Calculated properties

r2SCAN run on Ti₂CoCu(110) surface (#99), 6.4 Å film finished: net moment = 0.4 μB/atom
r2SCAN+rVV10 run on MnS₂O₆F₂ (#147), sheet, 2 layers finished: net moment = 0.5 μB/atom
rev-vdW-DF2+U run on MgTm (Pm-3m) finished: net moment = 0.6 μB/atom
r2SCAN run on Co₂PtPd(100) surface (#129), 6.6 Å film finished: net moment = 1.2 μB/atom